We ran r2SCAN on an O atom (bonded to 3 In and 1 Zn; 3.79 Å from the defect) at an O vacancy (charge 0; the missing O was bonded to 3 In and 1 Zn; nearest metals In at 1.2 Å, Zn at 2.1 Å, In at 2.3 Å, In at 3.1 Å and In at 3.2 Å) in amorphous In-Zn-O with In:Zn = 1:2 (remark: not checked against measurements; a learned potential made the glass; the structure isn't a minimum in HSE06; with the core hole its sign may differ) and found that its initial-state O 1s binding energy relative to the average for oxygen in the defect-free film is -0.18 eV and its defect-induced initial-state shift in the O 1s binding energy of the same atom is 0.02 eV.
We ran HSE06 on r2SCAN+rVV10 geometries on Sc substituting for Al paired with O substituting for N at the 180° domain wall on (213̄0) in wurtzite AlN (IDB* structure, kink-kink separation 2.5 cells, kink-mediated wall motion using the existing kinks, charge q = +1, defect at (0.333, 0.667, 0) + (-0.333, 0.333, 0) in nonpolar-parent fractional coordinates, areal density 1/(82 Å²) on the wall) (remark: not checked against measurements; uncorrected for its images' field, which can attract the wall) and found that its defect binding energy at the domain wall, where positive values favor binding is 0.187 eV and its absolute difference in defect energy between the two domains is 0.000 eV.
We ran r2SCAN ΔSCF on r2SCAN+rVV10 geometries on a surface Cu atom (bonded to 9 Cu, and to Cl of the adsorbate; level with the adsorbate-free surface's top heavy atom; one of 4 alike) beside intact adsorbed MoCl5 on pristine Cu(111) (areal coverage of 1.14 per square nanometer) (remark: its lab check passed, but had no case like this) and found that its initial-state component of the Cu 2p3/2 binding energy shift with respect to the substrate line is -0.35 eV.
When P21/c Hf₀.₅Zr₀.₅O₂ co-doped with 3.12% Y on the cation sublattice and 1.56% H on the anion sublattice (fully relaxed Zr₁₆Hf₁₅YO₆₃H supercell, one special quasi-random structure) is calculated with r2SCAN (remark: not checked against measurements), the direction-averaged optical permittivity is 4.68.
We ran HSE06 on r2SCAN geometries on an In atom (bonded to 4 O and 1 H; to 5 O without the defect; 2.12 Å from the defect) at interstitial H (charge -1; as H on metal; nearest metals Zn at 1.6 Å, In at 2.1 Å, Zn at 2.1 Å, Ga at 3.0 Å and In at 3.2 Å) in low-density non-crystalline InGaZnO₄ (mass density 4.75 g/cm³) (remark: such values missed their lab check, which had only other elements; a learned potential made the glass; usually not the lowest form at this charge) and found that its ¹¹⁵In C_Q is -169 MHz.
We ran HISS + transition-state theory with r2SCAN prefactors on missing oxygen atom in amorphous In-Ga oxide with an In-to-Ga atomic ratio of 1:2 (180-atom model no. 5) (remark: a learned potential made the glass; not checked against measurements; the highest saddle's energy is only estimated) and found that its log10 of the defect diffusivity in cm²/s, charge +2, 100 °C is -21.6, its log10 of the defect diffusivity in cm²/s, charge +2, 200 °C is -17.4, its log10 of the defect diffusivity in cm²/s, charge +2, 300 °C is -14.6 and its log10 of the defect diffusivity in cm²/s, charge +2, 400 °C is -12.7.
We ran r2SCAN on oxygen vacancy with incorporated hydrogen near the interface between amorphous Al₂O₃ and the amorphous InGaZnO₄ beneath it (within non-crystalline Al₂O₃, 5.1 Å from interface no. 1) (remark: one site in one model; not checked against measurements) and found that its E_bind of H (isolated-atom reference, positive = stable against loss of the atom), same charge +1 with and without the atom is 3.91 eV.
We ran r2SCAN on an O vacancy (charge +1; the missing O was bonded to 2 Ga and 1 Zn; nearest metals Ga at 1.8 Å, Zn at 2.2 Å, Ga at 2.3 Å, Zn at 3.1 Å and Ga at 3.1 Å) in a-In–Ga–Zn–O with cation ratio In:Ga:Zn = 1:3:6 (remark: not checked against measurements; a learned potential made the glass; it may ionize in a larger cell; this form is never the stable one in HSE06) and found that its rms EPR linewidth ΔB_rms (whole pattern, In, Ga and H hyperfine structure) is 105.6 mT, its root-mean-square width of the entire electron spin resonance spectrum arising from indium, gallium and hydrogen hyperfine interactions (neglecting the nucleus that broadens it most) is 7.6 mT and its normalized participation ratio of the spin density (~150-atom cell) is 0.032.
When the reaction Mn* + 2 Cl* + CO(g) → Mn vacancy + MnCl2(CO)(g) at a top Mn atom (originally bonded to 5 Cl) on MnCl₂ (101̄4) (in-plane supercell area: 1.58 nm2) is calculated with RPBE//r2SCAN+rVV10 (remark: not checked against measurements), the overall reaction energy per removed atom is 0.85 eV.
When a single Mo adatom on Mo(110) with Ga in a quarter of its top layer is calculated with r2SCAN+rVV10 (remark: the added element's arrangement is assumed), the shortest distance to an Mo atom at the transition state of the lowest-barrier hop is 2.21 Å, the transition-state height above the clean surface's topmost atom, for the lowest-barrier hop is 1.63 Å, the Bader charge at the transition state for the most favourable hop is 0.02 e and the size of the adatom's Hirshfeld spin moment at the activated state of the easiest hop is 1.34 μ_B.
When AlAu₂Ti [Fm3̄m] (monocrystalline with (110) top facet, current flow in the plane of that facet and normal to [11̄0], zero surface specularity) is calculated with RPBE + a Boltzmann size-effect model (remark: not checked against measurements; its bulk resistivity comes from a calculation that missed its lab check; the lattice has imaginary phonons at 295 K in one or more functionals), the resistivity of a 5 nm wide square wire at 295 K is 72.0 uOhm cm, the resistivity of a 10 nm wide square wire at 295 K is 61.5 uOhm cm and the resistivity of a 20 nm wide square wire at 295 K is 56.3 uOhm cm.
We ran r2SCAN+rVV10 on r2SCAN geometries on mode I cleavage on (101̄1) in Al₂O₃ (aluminum oxide) [R3̄c] (corundum-type, cut across the 0.44 Å interlayer gap, O/O terminations) (remark: not checked against measurements) and found that its relaxed cleavage energy (sum over both faces, 1×1 cell) is 5.42 J/m2, its unrelaxed cleavage energy (total for both faces) is 7.96 J/m2 and its ideal cleavage strength (rigid separation, estimated at the opening where the r2SCAN stress peaks) is 55.0 GPa.
We ran r2SCAN+rVV10 on the band of the antisymmetric Si-H stretch of SiH3 bonded to N (one mode per cell) at the reacting site after the step N-H* + SiH3(NiPr2) → N-SiH3* + HNiPr2 on β-Si3N4(0001) with 6.0 NH2 and 6.0 NH per nm² (1.5 nm² cell) (remark: such values missed their lab check in r2SCAN+rVV10; the product may have lower forms) and found that its harmonic frequency is 2156 1/cm, its anharmonic vibrational frequency in the Morse approximation is 2078 1/cm and its harmonic freq. (deuterated, H → D) is 1553 1/cm.
When the fourth transition state in the aqueous cleavage of the Si-N bond of SiF2-NH in the ring SiF2NH(SiH2NH)2 (a cluster model of silicon nitride) by F⁻ (3 further explicit waters, etchant at 1 mol/L, associative path; at this point: Si-N breaks) is calculated with B3LYP-D4/C-PCM, the d(Si–N) for the bond to the leaving group is 2.685 Å and the magnitude of the imaginary frequency ν‡ is 46 1/cm.
When wurtzite ZnO with Mg on 25% of the cation sites, with the dopants filling adjacent basal planes in turn (stress-free, Zn36Mg12O48 cell) is calculated with r2SCAN (remark: not checked against measurements), the kt² is 11.1 %.
When the Nb + Hf system (two neutral atoms in free space) (pair energy minus the sum of the isolated-atom energies, lowest state found) is calculated with scalar-relativistic ωB97M-V (remark: not checked against measurements), the interaction energy at a separation of 0.8 Å is 587.2 eV, the interaction energy at a separation of 0.9 Å is 352.3 eV and the interaction energy at a separation of 1 Å is 212.8 eV.
When the aqueous half-reaction [Cu(C2H3N3)(H2O)5]²⁺ + e⁻ ⇌ [Cu(C2H3N3)(H2O)2]⁺ + 3 H2O (ligand, in any protonation state: 1,2,4-triazole) is calculated with PBE0-D3(BJ)/SMD//B3LYP-D4 with no outer waters and a literature proton hydration energy (remark: the same calculation in ωB97M-V/SMD missed its lab check; the method's mean absolute error on like measurements is 0.38 V), the standard potential E° vs. SHE is 0.67 V.
When the reaction [CHO2]* + HfCl4 → Cl* + [CHO2]HfCl3* at a full inhibitor layer of HCOOH (bound by HCOOH → CHO2* + ½ H2; 7.6 per nm²), less one molecule per cell, on bare Ru(0001) surface (1.57 nm² periodic slab, gas held at 10 Pa) is calculated with transition-state theory on rev-vdW-DF2//r2SCAN+rVV10 (remark: not checked against measurements; the product can fall back, so it assumes a further step that takes 1 s; with estimated vibrations), the log10 of the net rate per site in s⁻¹ at 150 °C, ignoring competing reactions is -3.4, the log10 of the net rate per site in s⁻¹ at 250 °C, ignoring competing reactions is -2.8 and the log10 of the net rate per site in s⁻¹ at 350 °C, ignoring competing reactions is -3.1.
We ran transition-state theory with Eckart tunneling on PW6B95-D3(BJ)//ωB97X-D3(BJ) on the gas-phase reaction HfCpCl3 + Si(OH)(CH3)(OSiH3)2 → Hf(OSi(CH3)(OSiH3)2)CpCl2 + HCl (second reactant: a molecular model of a silanol beside a methyl; surface modeled: a low-k organosilicate) (remark: not checked against measurements; overstated, as the saddle lies below the reactants) and found that its log10(k∞/cm³ molecule⁻¹ s⁻¹) at 100 °C is -16.4, its log10(k∞/cm³ molecule⁻¹ s⁻¹) at 200 °C is -16.7, its log10(k∞/cm³ molecule⁻¹ s⁻¹) at 300 °C is -16.9 and its log10(k∞/cm³ molecule⁻¹ s⁻¹) at 400 °C is -17.0.
We ran RPBE on r2SCAN geometries on Ru diffusion via vacancies in TiC (titanium carbide) [Fm3̄m] (substitutional on the Ti site, paired with V_Ti) (remark: not checked against measurements; an upper bound; a lower path may be missing; activation energies built on it missed their lab check) and found that its migration barrier in all three dimensions is 5.08 eV and its highest saddle-point energy for solute jumps, relative to the most stable solute–vacancy pair is 5.01 eV.
When the aqueous conversion of [Bi(NH3)5(H2O)2]³⁺ (distorted pentagonal bipyramidal, singlet) to [Bi(NH3)5(H2O)]³⁺ (octahedral, singlet) (H₂O(l) used to balance the equation) is calculated with ωB97M-V/SMD//B3LYP-D4 with no outer waters (remark: not checked against measurements), the standard Gibbs free energy change at 25 °C is -5.7 kJ mol⁻¹.
When V_Sc–V_Si complex in ScSi (scandium monosilicide) [Cmcm] is calculated with r2SCAN (remark: not checked against measurements; a lower path may exist; uses lower magnetic states in which it wasn't relaxed), the migration volume along a is -4.3 Å³, the ν0 (Vineyard), a-axis hop is 390 THz and the imaginary mode frequency at the transition state (absolute value), hop along a is 3.8 THz.
When the reaction Rh(EtCp)* + H* → Rh* + EtCpH* on Rh(211) (EtCpH: 1-ethylcyclopentadiene) is calculated with harmonic transition-state theory on rev-vdW-DF2 (remark: this method missed its lab check on barriers; the saddle is only one stage's, and another may be higher; DFT didn't follow the whole path; the saddle is mainly another motion than the bond's breaking), the log10 k_fwd (s⁻¹ per site, unit coverages) at 200 °C is -0.6, the log10 k_fwd (s⁻¹ per site, unit coverages) at 300 °C is 1.6, the log10 k_fwd (s⁻¹ per site, unit coverages) at 400 °C is 3.1 and the base-10 logarithm of the per-site reverse rate constant in s⁻¹ at 300 °C and unit coverages is 6.5.
We ran ωB97M-V without VV10//ωB97X-D3(BJ) on gaseous BH(NEt2) (name: (diethylamido)hydridoboron) and found that its permanent electric dipole moment is 2.49 D.